Calculated properties

According to DFT-PBE, O4SiZr (Cmmm, #65) (in the GeSiO4 lattice) has a static εr of 20. Experiment gives unstrained O4SiZr (phase not stated) a static permittivity of 12 (293 K).
According to DFT-PBE, Be2CdHgS4 (P3m1, #156) (remark: doubtful) has a static εr of 11.
According to DFT (LDA), rhombohedral AlLaO3 (ε_[1-100] = +2.4%, uniaxial) has a static εr of 26. In experiments on unstrained AlLaO3 (rhombohedral perovskite, R-3c), the static permittivity is 23.4 (ceramic, 298 K, microwave frequency).
According to DFT-PBE, Al5As6In (P31m, #157) has a static εr of 12.
According to PBE+D3(BJ), AlBr3 (C2/m) has a static εr of 7.
According to DFT-PBEsol, Mg3Se4Zn (C2/m, #12) (remark: doubtful) has a static εr of 27.
At the DFT-PBEsol level, hexagonal LiO (ε_[11-20] = -0.5%, uniaxial) shows a static εr of 9.
At the PBE+D3(BJ) level, Cl8I3Sb (P-1, #2) (ε_[100] = +0.5%, uniaxial) (remark: doubtful) shows a static εr of 7.